r2SCAN on r2SCAN+rVV10 geometries predicts that an F atom (bonded to Mo; F-Mo 1.81 Å; one of 2 alike) of intact adsorbed MoF6 on bare monoclinic HfO2(001) (coverage 0.95 per nm²) (remark: the surface is metastable, as it has a lower form; partly dissociated, with a bond stretched by over 18%; at best metastable, as a reacted form is lower; a bond of the surface opens; less sure, as electrons probably drifted into a level that the hole pulls down) has a QTAIM charge of F in the presence of the core hole, including the hole's charge of 0.06 e and a Bader electron gain ΔN of the adsorbate in response to core ionization (overestimates the transferred charge) of 0.35.